With GGA-PBEsol, we obtain for ScZrP (P4/nmm) a lowest zone-centre optic mode frequency (negative when imaginary) of 137.4 cm-1, a basal-plane ρe-ph at 300 K of 37.74 μΩ-cm, a ρph(300 K) along c of 83.23 μΩ-cm, an electron-phonon coupling parameter of 0.481 and an electron mean free path (EMFP) at 300 K of 3.186 nm. Calculations on MgCs₂GeCl₆ (Fm3̄m) with PET-MAD-S 1.6 (machine-learned potential) yield a lowest zone-centre optic mode frequency (negative when imaginary) of 52.58 cm-1. Calculations on V₂Zn₃O₈ (P1̄) (5 GPa) with HSE yield a lowest zone-centre optic mode frequency (negative when imaginary) of 50.88 cm-1. With r²SCAN, we obtain for ordered ZnSn₀.₅Si₀.₅N₂ (I4̄) ((001) plane strained biaxially by +2%, remaining dimensions unchanged) a lowest zone-centre optic mode frequency (negative when imaginary) of 158.7 cm-1, an average electronic part of the relative permittivity of 5.851 and a zero-frequency electronic refractive index (directional average) of 2.419. With HISS, we obtain for Ag₂SiS₃ (Cc) a lowest zone-centre optic mode frequency (negative when imaginary) of 30.43 cm-1. With r²SCAN, we obtain for ordered Pb₂CdSe₂.₅Te₀.₅ (P3̄m1) a lowest zone-centre optic mode frequency (negative when imaginary) of 26.35 cm-1. With EAM (force field), we obtain for NiCu4 (I4/m) (+1.2% biaxial strain in the (001) plane) a lowest zone-centre optic mode frequency (negative when imaginary) of 150.8 cm-1. Calculations on AgMgCsS₂ (Cmme) (biaxially strained by -1.5% in the (010) plane) with HSE yield a lowest zone-centre optic mode frequency (negative when imaginary) of 28.29 cm-1. Calculations on PdNiIn2 (Fm-3m) with DFT-LDA yield a lowest zone-centre optic mode frequency (negative when imaginary) of 101.7 cm-1. Calculations on Sn₄Ni₃ (C2/m) ([010]–[100] shear strain: +1.2%) with GGA-PBEsol yield a lowest zone-centre optic mode frequency (negative when imaginary) of 96.00 cm-1. Calculations on Rh2CuSn (P4/mmm) with GGA-PBEsol yield a lowest zone-centre optic mode frequency (negative when imaginary) of 72.14 cm-1, a basal-plane ρe-ph at 300 K of 14.14 μΩ-cm, a ρph(300 K) along c of 12.34 μΩ-cm, an electron-phonon coupling parameter of 0.146 and an electron mean free path (EMFP) at 300 K of 16.02 nm. With r²SCAN, we obtain for Sn₂CaSe₃ (Immm) a lowest zone-centre optic mode frequency (negative when imaginary) of -36.18 cm-1. With GGA-PBEsol, we obtain for Co₄Ca₂B₄ON (Cmmm) (+2.4% axial strain along [100] at fixed cross-section) a lowest zone-centre optic mode frequency (negative when imaginary) of 165.2 cm-1. Calculations on CO₂ (R3̄m) with MACE-MPA-0+D3(BJ) (machine-learned potential) yield a lowest zone-centre optic mode frequency (negative when imaginary) of 109.8 cm-1. With GGA-PBEsol, we obtain for V2Pd8NiRu (C2/m) (+2.4% uniaxial strain along [010]) a lowest zone-centre optic mode frequency (negative when imaginary) of -59.65 cm-1. With BLYP, we obtain for La₂MgY (Fm3̄m) a lowest zone-centre optic mode frequency (negative when imaginary) of 79.14 cm-1. With r²SCAN, we obtain for BiNbK₂O₆ (Fm3̄m) a lowest zone-centre optic mode frequency (negative when imaginary) of 94.80 cm-1, a lattice thermal conductivity at 300 K, averaged over x, y and z of 9.240 W/m·K and an average κL at 300 K (isotopically pure) of 9.277 W/m·K. Calculations on Al₂In₄AsSb₅ (P3m1) (biaxially strained by +1% in the (0001) plane) with PET-OMat-S (machine-learned potential) yield a lowest zone-centre optic mode frequency (negative when imaginary) of 22.39 cm-1. With HSE, we obtain for HfFe₄Si₃ (P4/mmm) a lowest zone-centre optic mode frequency (negative when imaginary) of 179.8 cm-1. With r²SCAN, we obtain for CdRbPO₄ (I4̄) a lowest zone-centre optic mode frequency (negative when imaginary) of -36.54 cm-1, an average electronic part of the relative permittivity of 2.389, a zero-frequency electronic refractive index (directional average) of 1.546 and an optical birefringence (extraordinary minus ordinary) of -0.011. With r²SCAN, we obtain for Al₄Ir₆VTa (I4/mmm) (+2.4% axial strain along [001] at fixed cross-section) a lowest zone-centre optic mode frequency (negative when imaginary) of 82.18 cm-1. With r²SCAN, we obtain for SnAu₄Pd (C2/m) (biaxially strained by +2.25% in the (010) plane) a lowest zone-centre optic mode frequency (negative when imaginary) of 23.91 cm-1. Calculations on HfZrTa2Ge2 (I4mm) (-1% uniaxial strain along [110]) with MACE-MPA-0 (machine-learned potential) yield a lowest zone-centre optic mode frequency (negative when imaginary) of 85.07 cm-1. With MACE-MPA-0 (machine-learned potential), we obtain for TaP (I4₁md) a lowest zone-centre optic mode frequency (negative when imaginary) of 102.2 cm-1.